Simulation summary

- gas-phase ion-pair formation e⁻ + CH3CO → CH2=C=O⁺ + H⁻ + e⁻, parent molecule: acetyl radical: PBE0-D3(BJ)//ωB97X-D3(BJ) (remark: not checked against measurements) thermodynamic threshold energy at 0 K 10.73 eV
- gas-phase dissociative electron attachment e⁻ + SbCl2(OEt) → SbCl(OEt) + Cl⁻: B2GP-PLYP-D3(BJ)//ωB97X-D3(BJ) (remark: not checked against measurements) thermodynamic threshold energy at 0 K 0.02 eV
- bare Ru(0001), inhibitor layer of butyl(dimethylamino)dimethylsilane (bound by SiMe2(nBu)(NMe2) → SiC8H20N* + ½ H2), 1.57 nm² cell: optB88-vdW//r²SCAN+rVV10 (remark: r2SCAN+rVV10 missed its lab check on layers' densities and losses) stepwise reaction energy per added molecule for a coverage increase from 0 to 0.6 molecules/nm² -1.58 eV, stepwise reaction energy per added molecule for a coverage increase from 0.6 to 1.3 molecules/nm² -1.42 eV, stepwise reaction energy per added molecule for a coverage increase from 1.3 to 1.9 molecules/nm² -0.85 eV, stepwise reaction energy per added molecule for a coverage increase from 1.9 to 2.5 molecules/nm² 0.03 eV
- polar dissociation of an isolated TiCl₃(NCO) molecule to TiCl₃⁺ and NCO⁻ by electron impact: ωB97M-V//ωB97X-D3(BJ) (remark: not checked against measurements) thermodynamic threshold energy at 0 K 9.45 eV
- TaC (tantalum monocarbide) (Fm-3m), Ni diffusing by the vacancy mechanism, Ta-site substitutional–vacancy pair, vacancy also on the Ta site: DFT-r2SCAN Bader charge of Ni in the lowest-energy configuration 0.84 e, magnetic moment of Ni in the lowest-energy state 1.21 μ_B, relaxation volume in the lowest-energy state -4.3 Å³, nearest nickel-carbon separation in the lowest-energy state 2.15 Å
- gaseous tungsten hexafluoride (WF6), W atom (bonded to 6 F), free gas-phase molecule: HSE06 ΔSCF on r²SCAN+rVV10 geometries (remark: its lab check passed, but lacked some of these elements; its calibration, in a metal, may not carry over; functionals disagree widely; less sure for a transition metal in a compound) binding energy E_b of the tungsten 4f7/2 level with respect to the vacuum level on a scale anchored to one measured peak 46.72 eV
- P21/c Hf₀.₅Zr₀.₅O₂ with 6.25% of the cations replaced by Lu, charge-balanced by O vacancies at 1.56% site concentration, ε_xx = ε_yy = 0% referred to the polar phase's (001) plane, this phase's own lowest-energy orientation, one SQS realization, Hf₁₅Zr₁₅Lu₂O₆₃: r²SCAN+rVV10 (remark: not checked against measurements) direction-averaged clamped-strain static permittivity 18.2, static ε^S_33 in the film frame, long axis along the normal and twofold axis in the plane 15.4, ⟨ε_∞⟩ 4.69, smallest eigenvalue of the static ε_r tensor at zero strain change 15.2, intermediate principal component of the static permittivity tensor (clamped) 19.5, largest principal static dielectric constant at fixed strain 19.8
- native oxide of Co metal (wurtzite CoO(0001) model, 5.7 bridging OH groups per nm²), reaction [C2H3O2]* + Ru(tmm)(CO)3 → [C2H3O2]Ru(tmm)(CO)2* + CO (Ru(tmm)(CO)3 = tricarbonyl(trimethylenemethane)ruthenium) at a full inhibitor layer of acetic acid (bound by AcOH + OH* → C2H3O2* + H2O; 5.7 per nm²), less one molecule per cell,, cell footprint 1.40 nm², gas pressure set to 10 Pa: transition-state theory on r²SCAN+rVV10 (remark: not checked against measurements; an unconfirmed saddle; with estimated vibrations) common logarithm of the net per-site reaction rate in s⁻¹ at 150 °C, competition from other reactions ignored -27.4, common logarithm of the net per-site reaction rate in s⁻¹ at 250 °C, competition from other reactions ignored -22.4, common logarithm of the net per-site reaction rate in s⁻¹ at 350 °C, competition from other reactions ignored -19.0
- hydrogenated amorphous silicon carbonitride (SiCN:H) with 21% H (modelled as Si46N32C26H28), reaction Si-C + NH3 → Si-NH2 + H-C of one molecule with one Si-C bond, lowest found in a search over such bonds: r²SCAN+rVV10 (remark: this method missed its lab check on reaction energies; the glass is a bond-switching model; this glass's gap and easiest reactions may be those of defects) ΔE_rxn (vs. free molecule + empty glass, negative = favourable) -1.09 eV
- gas-phase reaction HfCl3(NEt2) → HfHCl3 + EtN=CHMe: transition-state theory on r²SCAN-D4//PBE0-D3(BJ) (remark: not checked against measurements; the saddle lies below the separated products) log10 k_uni (s⁻¹) in the high-pressure limit at 200 °C -5.6, log10 k_uni (s⁻¹) in the high-pressure limit at 300 °C -2.3, log10 k_uni (s⁻¹) in the high-pressure limit at 400 °C 0.1
- amorphous Ga-Zn oxide (Ga:Zn = 1:5), H atom (neighbours Zn at 1.67 Å (which has 3 O), Zn at 1.68 Å (3 O); nearest O at 2.89 and 2.90 Å) at an O vacancy holding one H (charge +1; as H on metal; the missing O was bonded to 4 Zn; nearest metals Zn at 1.7 Å, Zn at 2.1 Å, Zn at 2.8 Å, Zn at 3.2 Å and Zn at 3.6 Å): LAK on r²SCAN geometries (remark: such values missed their lab check, which had only other elements; a learned potential made the glass; includes a lasting rearrangement of the glass) ²H quadrupolar coupling constant (C_Q) 0.066 MHz, asymmetry η_Q of the quadrupole coupling tensor 0.40
- the reaction MoOBr3* → MoBr3* + O* on Mo(110): harmonic transition-state theory on optB88-vdW//rev-vdW-DF2 (remark: the same calculation in rev-vdW-DF2 missed its lab check on barriers; a reactant or product has no intact minimum; further bonds break past the saddle) decadic logarithm of the forward rate coefficient in s⁻¹ at 200 °C 5.7, decadic logarithm of the forward rate coefficient in s⁻¹ at 300 °C 6.9, decadic logarithm of the forward rate coefficient in s⁻¹ at 400 °C 7.7
- LiTaO3 (R3c), LiNbO3-type structure, in compression along [0001], other stresses relaxed: DFT-r2SCAN (remark: past the first instability in r2SCAN) energy increase ΔE over the unstrained state at 14% compressive strain 162.1 meV atom⁻¹, energy increase ΔE over the unstrained state at 16% compressive strain 213.7 meV atom⁻¹, energy increase ΔE over the unstrained state at 18% compressive strain 272.9 meV atom⁻¹, energy increase ΔE over the unstrained state at 20% compressive strain 339.4 meV atom⁻¹, energy increase ΔE over the unstrained state at 22% compressive strain 412.7 meV atom⁻¹, energy increase ΔE over the unstrained state at 24% compressive strain 492.4 meV atom⁻¹
- gas-phase reaction TiCp(OtBu)3 → TiCp(OtBu)2 + OtBu: a collision-limit estimate on PBE0-D3(BJ) (remark: not checked against measurements) upper bound on log10(k∞/s⁻¹) at 200 °C -16.4, upper bound on log10(k∞/s⁻¹) at 300 °C -9.9, upper bound on log10(k∞/s⁻¹) at 400 °C -5.4
- Ga-Zn-O in the amorphous phase (Ga:Zn at. ratio 1:2), O atom (bonded to 2 Ga and 1 Zn; to 2 Ga without the defect; 3.43 Å from the defect) at an O vacancy holding two H (charge 0; as two H on metals; the missing O was bonded to 2 Ga and 1 Zn; nearest metals Ga at 1.8 Å, Zn at 2.0 Å, Zn at 2.5 Å, Zn at 2.6 Å and Zn at 3.5 Å): DFT-r2SCAN (remark: not checked against measurements; a learned potential made the glass; includes a lasting rearrangement of the glass; with the core hole its sign may differ) initial-state O 1s core-level binding energy shift relative to the O average in the defect-free film -0.44 eV, initial-state ΔBE(O 1s) vs. the same atom without the defect 0.44 eV
- AlN(10-10) with all Al on-top sites singly occupied by NH₂ and all N on-top sites by H, band of the symmetric N-H stretch of weakly hydrogen-bonded NH2 bonded to Al (6 modes per cell) at the reacting site before the step N-H* + HfCl4 → N-HfCl3* + HCl, 0.9 nm² per periodic cell: r²SCAN+rVV10 intensity-weighted band centre (harmonic) 3444 cm-1, harmonic wavenumber with deuterium substituted for hydrogen 2496 cm-1
- freestanding (110)-oriented HfO₂ thin film 8 cation layers thick, cut from the ferroelectric orthorhombic Pca2_1 phase, polar axis ∥ c, double-sided NH₃ adsorption at 1 per 36 Å² per face: one-shot HSE06 on r²SCAN+rVV10 orbitals and geometries (remark: not checked against measurements) surface energy σ (mean of both faces, relative to the crystal and free NH3 at 0 K) 1.0 J/m2, energy measured from the monoclinic (P21/c) bulk and a reservoir of free NH₃ at 0 K 361.8 meV per cation, parent-crystal ΔE vs. bulk monoclinic (P21/c) 71.9 meV per cation, adsorption energy per NH₃ relative to the bare film (negative if favorable) -1.489 eV
- the reaction Al(N(CH3)2)2I* → Al(N(CH3)2)2* + I* on Al-terminated γ-TiAl(110): r²SCAN+rVV10//rev-vdW-DF2 (remark: the same calculation in rev-vdW-DF2 missed its lab check; the slab's lower magnetic state isn't used) E_a from the adsorbed reactant 0.27 eV, transition-state level on the energy profile, with the gas-phase reactant as zero -2.83 eV
- one N atom replacing one O atom in amorphous In-Ga-Zn oxide (In:Ga:Zn atomic ratio 10:1:1), O site with d(O–Ga) = 1.84 Å and d(O–In) = 2.04, 2.14 Å in the defect-free cell: DD-PBE0 (remark: a learned potential made the glass; not checked against measurements, and a related check on crystals missed; one site in one model) E_CBM - E(−1/+1) 0.91 eV, E(−1/+1) - E_VBM 1.79 eV
- H⁺ fragment ion production via e⁻ + AsH(OH) → As(OH) + H⁺ + 2e⁻ in the gas phase: PBE0-D3(BJ)//ωB97X-D3(BJ) (remark: not checked against measurements) thermodynamic threshold energy at 0 K 16.39 eV
- surface reaction SiH₂Cl₂* → SiHCl₂* + H* on the silicon-terminated (111) face of C54-phase TiSi₂ at an initial N(CH₃)₂ coverage of 3.7 per nm², slab cell with a surface area of 1.36 nm²: RPBE//rev-vdW-DF2 (remark: not checked against measurements; an adsorbed state may be short-lived; it may split as it lands; the layer rearranges into a higher form than its reference, and a lower one may exist) reaction energy with each species adsorbed separately 0.40 eV
- gas-phase dissociative ionization e⁻ + Ga(OiPr)2 → Ga(OiPr) + OiPr⁺ (rearranged) + 2 e⁻: r²SCAN-D4//ωB97X-D3(BJ) (remark: not checked against measurements) thermodynamic threshold energy at 0 K 7.37 eV
- Be-doped InP (F-43m, 6.25% of In sites substituted, 1.2×10²¹ cm⁻³), periodic dopant array, charge state q = 0, cell fixed to the undoped r2SCAN+rVV10 lattice, no SOC: LAK on r²SCAN geometries (remark: the same calculation in HSE06 missed its lab check) calculated change in the gap between the host-like VBM and CBM on doping -0.005 eV
- Si(111) with a full top-site Cl termination (one Cl per top Si atom) after adsorbing 1.7 Cl per nm², reaction HCl(g) → Cl(surface) + 1/2 H2(g), 1.15 nm² slab cell: HSE06//r²SCAN+rVV10 (remark: r2SCAN+rVV10 missed its lab check on metals; a rebuilt layer, which a real surface needn't reach) mean reaction energy between zero coverage and this coverage 0.82 eV